VTaO$_4$ (I4$_1$md) by SCAN => net magnetization 0.33 Bohr magnetons per atom